Experimentally, CO2 (dry ice, Pa-3) has a density of 1560 kg/m³, or 1.56 g/cm³. At the r2SCAN+rVV10 level, CO2 [R-3m] shows a density ρ of 1.80 g/cm³, an E_hull (compound itself excluded from the hull) of 14 meV atom⁻¹ and a cohesive energy of 5.84 eV atom⁻¹.
Measurements on Pd2Si (P-62m) find a density of 9.59 g/cm³. According to r2SCAN meta-GGA, Pd2Si [I4/mmm] has a density ρ of 8.71 g/cm³, a cohesive energy of 4.91 eV atom⁻¹ and a DOS at EF of 0.357 per eV per atom.
At the r2SCAN meta-GGA level, monoclinic AgGaSi2As2P2 [C2] shows a density ρ of 4.44 g/cm³, an E_hull (compound itself excluded from the hull) of 32 meV atom⁻¹ and a cohesive energy of 3.63 eV atom⁻¹.
According to r2SCAN meta-GGA, orthorhombic BaSnGe [Pnma] (treated as non-magnetic) has a density ρ of 5.24 g/cm³ and a cohesive energy of 3.63 eV atom⁻¹.
Experiment gives Bi2O2(TeO3) (smirnite, Aem2) a density of 7.78 g/cm³ (specific gravity). According to r2SCAN meta-GGA, monoclinic Bi2O2(TeO3) [Cm] has a density ρ of 7.93 g/cm³, an E_hull (compound itself excluded from the hull) of 66 meV atom⁻¹ and a cohesive energy of 3.83 eV atom⁻¹.
When YS2 (phase not stated) is measured, the density is 4.35 g/cm³ (x-ray). At the r2SCAN meta-GGA level, monoclinic YS2 [C2/m] shows a density ρ of 3.69 g/cm³, an E_hull (compound itself excluded from the hull) of 3 meV atom⁻¹ and a cohesive energy of 5.34 eV atom⁻¹.
According to r2SCAN meta-GGA, hexagonal InPb [P63/mmc] has a density ρ of 9.20 g/cm³, a cohesive energy of 2.57 eV atom⁻¹ and a DOS at EF of 0.49 per eV per atom.
At the r2SCAN meta-GGA level, Ti3MoC3 [Cmcm] shows a density ρ of 5.81 g/cm³, an E_hull (compound itself excluded from the hull) of 81 meV atom⁻¹, a cohesive energy of 6.83 eV atom⁻¹ and a DOS at EF of 0.28 per eV per atom.